Calculated properties

InNi4Sb (space group P-6m2), (11-20) slab, slab thickness = 4.2 Å | GGA-PBE | near-Fermi-level density of states (DOS, window half-width ≈ 0.2 eV): 1.071 states/eV per atom
CoRh (space group P-6m2) | PET-OMat-S (machine-learned potential) | shear modulus (VRH average): 107.6 GPa | isotropic Young's modulus in the Voigt–Reuss–Hill (VRH) scheme: 257.5 GPa | second-order elastic constant C11: 300.9 GPa | second-order elastic constant C12: 64.46 GPa | second-order elastic constant C13: 57.27 GPa | second-order elastic constant C33: 313.0 GPa
ordered MgS0.5Se0.5 (space group R-3m), (11-20) slab, slab thickness = 3.8 Å | GGA-PBEsol | E_vac − E_CBM: 3.5 eV
RuVN (space group I-4m2), (100) slab, slab thickness = 8.1 Å | r²SCAN | WF: 4.2 eV